AM05 run on Ti2Pt2GeSi (R3m, #160), (11-20) slab, 6.2 Å film finished: work function = 3.87 eV
PBE+D3(BJ) run on VSnS2Se2 (Pm), sheet, 1 layer (remark: doubtful) finished: work function = 5.49 eV
PBE+D3(BJ) run on NbMoS4 (Pmma, #51), nanosheet, 2 layers finished: work function = 6.00 eV
RPBE run on HfCoNiSi2 (I-4m2, #119), (100) slab, 5.5 Å film finished: work function = 4.24 eV
RPBE run on B20 RuSi, (001) slab, 9.4 Å film finished: work function = 4.47 eV
PBE run on ZrTiGe2 (R-3m, #166), (11-20) slab, 5.7 Å film finished: work function = 4.25 eV
PBE run on ScInN2 (R-3m, #166), (11-20) slab, 8.2 Å film finished: work function = 4.01 eV
RPBE run on H2CdO2, point defect P_O in a sheet, 7.14% P (remark: doubtful) finished: work function = 2.99 eV
PBEsol run on Au2InGa2, film, in (0001) orientation,, about 13 Å thick (on the ordered crystal's own axes) (remark: doubtful) finished: work function = 4.17 eV
r2SCAN run on beta-SrSi2 (I41/amd, #141), (100) slab, 6.6 Å film finished: work function = 3.42 eV
PBE run on HfNiSi2 (Pmn21, #31), (100) slab, 5.8 Å film finished: work function = 4.25 eV
PBE run on Hf3As2S3 (P-62m, #189), (10-10) slab, 12.3 Å film finished: work function = 4.37 eV
LDA run on Ni2TlS2 (I4/mmm, #139), (101) slab, 10.7 Å film finished: work function = 4.84 eV
PBE run on NiCu2 (Fm-3m, #225), (111) slab, 9.3 Å film finished: work function = 5.09 eV
LDA run on MoSi2-type Au2Al (I4/mmm, #139), (001) slab, 13.1 Å film finished: work function = 5.19 eV
PBEsol run on FeB4 (Pnnm, #58), (010) slab, 10.5 Å film finished: work function = 5.85 eV
PBE+D3(BJ) run on CuSnO2 (P4mm), sheet, 2 layers (remark: doubtful) finished: work function = 4.97 eV
PBEsol run on ε-CoSi, (001) slab, 6.6 Å film finished: work function = 4.65 eV [observed: CoSi (P213): work function 4.87 eV (polycrystal)]
r2SCAN run on ZrSiSe (P4/nmm), (100) surface, 5.4 Å film finished: work function = 4.49 eV
LDA run on IrNiGe2 (Pmn21, #31), (100) slab, 7.3 Å film finished: work function = 4.95 eV
rSCAN run on Ru2Al3, film, in (001) orientation,, about 14 Å thick finished: work function = 3.36 eV
PBEsol run on VOCl, Se substituting for Cl in a sheet, 25% Se (remark: doubtful) finished: work function = 5.28 eV
PBE run on PdSb2 (Pa-3, #205), (001) slab, 6.6 Å film finished: work function = 4.50 eV
r2SCAN run on AgNiAl (I4mm, #107), (110) slab, 10.6 Å film finished: work function = 4.71 eV
PBE run on orthorhombic MnP, (001) slab, 8.8 Å film finished: work function = 4.94 eV
PBE run on NiAl2 (Immm, #71), (001) slab, 16.0 Å film finished: work function = 4.11 eV
PBE run on HfZr2CN2 (Immm, #71), (001) slab, 9.8 Å film finished: work function = 2.49 eV
PBEsol run on TaMo (Cmmm, #65), (100) slab, 11.2 Å film finished: work function = 3.99 eV
PBE run on Ta2ZnSe5, nanosheet finished: work function = 4.92 eV
LDA run on Fe4Co (I4/mmm, #139), (001) slab, 7.0 Å film finished: work function = 4.30 eV
PBEsol run on AuGa2 (Fm-3m, #225), (111) slab, 14.1 Å film finished: work function = 4.35 eV
PBE run on FeCo2Ni2 (C2/m, #12), (100) slab, 7.1 Å film finished: work function = 4.23 eV